Computed values

formula, case, method, Ir-C distance in the transition state (breaking bond) [Å], magnitude of the transition state's imaginary frequency (rigid slab) [cm-1], net Bader charge on the adsorbate in the transition state [e], zero-point correction to the forward barrier [eV]
the reaction IrO(cod)* → IrO* + cod* on Ir(111), "cod: 1,5-cyclooctadiene", rev-vdW-DF2, 2.49, 122, 0.21, -0.07